{"compound": "melt-quenched amorphous InGaZnO4 (quench rate 270 K/ps)", "system": "In atom (bonded to 5 O and 1 H; to 6 O without the defect; 2.21 Å from the defect) at an O vacancy holding one H (charge -1; as H on metal; the missing O was bonded to 2 In, 1 Ga and 1 Zn; nearest metals Ga at 1.8 Å, Zn at 1.9 Å, In at 2.3 Å, In at 3.5 Å and In at 3.6 Å)", "method": "r²SCAN", "remark": "not checked against measurements; a learned potential made the glass; metals trap two of the electrons, and in HSE06 such forms are almost never as stable as charge +1; includes a lasting rearrangement of the glass; without the cell's charged background, about 0.2 eV higher per unit of positive charge; with the core hole its sign may differ", "ΔE_B(In 1s, initial state) with respect to the pristine-film In average [eV]": 0.25, "ΔE_B(In 1s, initial state) with respect to the same site in the defect-free cell [eV]": 0.16}